Simulation summary

r²SCAN run on intermetallic LaRhSn5 in P4/mmm, In(Sn) (11-fold site), 1/20 substitution (remark: doubtful: the cells may differ in a second way, such as a distortion that only some of them made, so their differences needn't come from the stated change) finished: unit-cell edge length a = 4.691 angstrom, c-axis length = 7.910 angstrom, mean dopant–neighbour distance over the 11 closest atoms = 3.205 angstrom, ΔV/V (per-atom volumes) = 0.329 %
GGA-PBEsol run on LaCrOSe2 in C2/m, Co substituting for Cr (12-fold site), 1 in 6 finished: unit-cell edge length a = 11.60 angstrom, unit cell dimension b = 3.842 angstrom, c-axis length = 8.186 angstrom, mean dopant–neighbour distance over the 2 closest atoms = 1.952 angstrom, ΔV/V (per-atom volumes) = -0.697 %
r²SCAN run on Zr2AuAl2 in C2/m finished: unit-cell edge length a = 10.30 angstrom, unit cell dimension b = 4.203 angstrom, c-axis length = 9.910 angstrom, interaxial angle β in the conventional cell = 116.7 deg
r²SCAN run on Ta9Nb2 in C2/m finished: unit-cell edge length a = 15.53 angstrom, unit cell dimension b = 4.666 angstrom, c-axis length = 5.485 angstrom, calculated density = 15.17 g/cm³, average nearest-neighbour interatomic distance = 2.845 angstrom, interaxial angle β in the conventional cell = 90.20 deg
r²SCAN run on IrSn2 in Fm-3m, Cr substituting for Sn, 1 in 16 finished: unit-cell edge length a = 6.337 angstrom, mean dopant–neighbour distance over the 4 closest atoms = 2.714 angstrom, ΔV/V (per-atom volumes) = -1.165 %
r²SCAN run on intermetallic MoRu5 in Amm2 finished: unit-cell edge length a = 4.302 angstrom, unit cell dimension b = 2.725 angstrom, c-axis length = 14.15 angstrom
r²SCAN run on Al6Ga2N7P in P3m1, Zn(Ga) (next to 1 N), 12.5% Zn doping finished: unit-cell edge length a = 3.180 angstrom, c-axis length = 21.00 angstrom, d_avg (doped site to nearest atom) = 1.928 angstrom, ΔV/V (per-atom volumes) = -0.531 %
HSE06 run on wolframite-type InVO4 in P2/c finished: unit-cell edge length a = 4.730 angstrom, unit cell dimension b = 5.632 angstrom, c-axis length = 4.930 angstrom, calculated density = 5.814 g/cm³, average nearest-neighbour interatomic distance = 1.822 angstrom, mean In–neighbor distance (6 nearest neighbors) = 2.181 angstrom [measured: InVO4 (phase not stated): density 4.61 g/cm³ (crystalline phase)]
r²SCAN run on ordered Zr0.5Ti0.5N in P4mm, Mo(Zr) (site 4 of 4), 12.5% Mo doping finished: unit-cell edge length a = 3.125 angstrom, c-axis length = 17.65 angstrom, mean dopant–neighbour distance over the 6 closest atoms = 2.259 angstrom, ΔV/V (per-atom volumes) = -1.420 %
r²SCAN run on BaGeMg4Si2 in P4/mmm finished: unit-cell edge length a = 4.616 angstrom, c-axis length = 8.620 angstrom
r²SCAN run on Sr2IrO4 (strontium iridium oxide) in I4/mmm finished: unit-cell edge length a = 3.930 angstrom, c-axis length = 12.67 angstrom, calculated density = 7.321 g/cm³, average nearest-neighbour interatomic distance = 2.125 angstrom, mean Sr–neighbor distance (9 nearest neighbors) = 2.707 angstrom [measured: a = 3.89, c = 12.92 Å (K2MgF4 type)]
r²SCAN run on intermetallic Ta3W4Mo in P4/mmm finished: unit-cell edge length a = 3.206 angstrom, c-axis length = 12.85 angstrom